| Formula | System | Method | Remark | Result |
|---|---|---|---|---|
| RuF5 + SiH(CH3)3 → RuHF4 + SiF(CH3)3 ligand-exchange transition state in the gas phase | quartet spin surface | ωB97X-D3(BJ) | - | d(Ru–F) of the breaking bond 1.94 Å; bond order (Mayer) of the Ru–F bond undergoing cleavage 0.53; d(Si–H) of the breaking bond 1.81 Å; bond order (Mayer) of the Si–H bond undergoing cleavage 0.29; Ru-H distance (forming bond) 1.67 Å; Mayer bond order between the bond-forming Ru and H atoms 0.61 |
| gas-phase ligand exchange between RuH2F3 and SiH4 to form RuH3F2 and SiH3F | - | ωB97X-D3(BJ) | a species has a lower, rearranged form; a species is a high-lying doublet, not what would really form | reacting Ru-F bond length in reactant 1 1.80 Å; first-reactant Mayer bond order for the Ru–F bond that undergoes reaction 0.85; q_Hirshfeld(Ru) in the first reactant 0.71 e |